Simulation summary

According to Boltzmann equation in PET-MAD, on a structure that the potential relaxed and DFT didn't, HfSnO4 (space group Cmmm) (temperature: 300) has a directionally averaged lattice contribution to the thermal conductivity at 300 K (MLFF + BTE) of 32.08 W m⁻¹ K⁻¹, a maximum directional lattice thermal conductivity κ_lat at T = 300 K (BTE with MLIP force constants) of 44.88 W m⁻¹ K⁻¹, a lowest directional lattice thermal conductivity at 300 K from the Boltzmann transport equation with a machine-learning interatomic potential of 24.72 W m⁻¹ K⁻¹, a lattice thermal conductivity anisotropy ratio κ_max/κ_min at 300 K (BTE, machine-learned potential) of 1.82, a directionally averaged lattice thermal conductivity κ_L of the isotopically pure crystal at 300 K from the phonon BTE with an ML potential of 32.73 W m⁻¹ K⁻¹ and an average phonon linewidth as a percentage of frequency at 300 K from a BTE calculation with a machine learning potential (MLP) of 1.03 %.
According to DFT (r2SCAN), YThB5 (space group P21/c) has a theoretical bandgap energy of 0.00 eV.